Computed values

Formula, Space group, System, Functional, Ground-state q_Bader(N) [e], Δq_Bader(N) relative to the pristine bulk [e]
beta-Si3N4, P63/m, "Ge on N's site, charge +1, on the N site with 3 Si at 1.73 Å, atom: N with 3 Si at 1.85 Å and 1 Ge at 2.16 Å, 2.2 Å from the defect", r²SCAN, -2.18, 0.15